Simulation summary

At the DFT (LDA) level, rhombohedral TiHfCN (R3m, no. 160) shows a density of states within about 0.4 eV of the Fermi energy of 0.300 states/eV per atom.
At the PBE+D3(BJ) level, a 2D slab of monoclinic MoReS3Se (Pm, no. 6) (1-layer-thick film) shows a formation energy per atom of -0.5 eV per atom.
According to SCAN, a neutral S-site vacancy (VS) (site 2 of 3) in trigonal ordered GaSe0.25S0.75 (P3m1, no. 156) (referenced to the elemental phases, 32 atoms per supercell, biaxial ε∥ = -2.4% in (0001)) (remark: doubtful: it includes the strain energy of another functional's geometry) has an energy of formation of 3.0 eV.
At the PW91 level, an orthorhombic Al3P2As(010) slab (Imm2, no. 44) (5.9 Å thick film) shows an electron affinity of 5.2 eV.